PBEsol on HSE06 geometries run on monoclinic HfO2, niobium-on-hafnium substitution (NbHf), charge 0, spin 1/2, about C1 symmetry, nucleus: Hf with 7 O at 2.05 to 2.25 Å, 3.45 Å from the atom with the most spin (remark: hardly checked against measurements for such a metal; the isotropic part lacks core polarization) finished: A_iso(¹⁷⁷Hf) = 8.28 MHz, ¹⁷⁷Hf anisotropic hyperfine parameter b (A∥ = a + 2b) = -0.22 MHz